First-principles data

We ran PET-OMAD-S (machine-learned potential) on the (100) facet of Sr2Pd4As3 (I-4m2) (d_slab = 8.5 Å) and found that its E_surf is 1.02 J/m2.